When the Mg-La-Sn compound MgLaSn [P4/nmm, no. 129] is calculated with DFT-HSE06, the D(E) averaged from about 0.2 eV below to about 0.2 eV above E_F is 0.670 states/eV per atom.